r2SCAN meta-GGA run on ordered Mg0.5Zn0.5S0.25Se0.75 (Fmm2, orthorhombic), 3/3 SL finished: V/N = 24 Å^3/atom
SevenNet-l3i5 (machine-learned potential) run on Ti2Pt2CuPdAu2 (P-4m2), 1 + 1 superlattice finished: V/N = 16 Å^3/atom
MACE-MPA-0 (machine-learned potential) run on SnGeO4 (Cmmm) finished: V/N = 11 Å^3/atom
DFT (PBEsol) run on NiCoRh6 (Pmma, orthorhombic), 2/2 SL finished: V/N = 13 Å^3/atom
MACE-MPA-0 (machine-learned potential) run on Y6AlMgC2 (P4/mmm, tetragonal), 1/1 SL finished: V/N = 24 Å^3/atom
MACE-MPA-0 (machine-learned potential) run on Sc4Ir2CoNi (R-3m), 2 + 2 superlattice finished: V/N = 16 Å^3/atom
DFT (PBEsol) run on Al5Ru3Co3Ge (Cmm2, orthorhombic), 1/1 SL finished: V/N = 12 Å^3/atom
MACE-MPA-0 (machine-learned potential) run on ZnTi3 (Pm-3m, cubic) finished: V/N = 16 Å^3/atom
DFT (PBEsol) run on CVMo (P-3m1, trigonal), 2/2 SL finished: V/N = 11 Å^3/atom
HSE06+D3(BJ) run on SnTiZr2S2Se6 (Cm, monoclinic), 1/1 SL finished: V/N = 23 Å^3/atom
PBEsol+U run on ordered Zr0.5Ti0.5O2 (Pmma, orthorhombic), 2/2 SL finished: V/N = 13 Å^3/atom
r2SCAN+SOC run on ordered Ba0.5Sr0.5O (P-3m1, trigonal), 2/2 SL finished: V/N = 19 Å^3/atom
r2SCAN+rVV10 run on PtNiPd2Si2 (Pmm2, orthorhombic), 3/3 SL finished: V/N = 14 Å^3/atom
DFT (PBEsol) run on ordered CuAl0.5Ga0.5O2 (P-6m2, hexagonal), 2/2 SL finished: V/N = 10 Å^3/atom
DFT (PBEsol) run on GaCuAgSc (F-43m, cubic) finished: V/N = 16 Å^3/atom
DFT (PBEsol) run on CuAgCd10 (P4/mmm), 1 + 1 superlattice finished: V/N = 19 Å^3/atom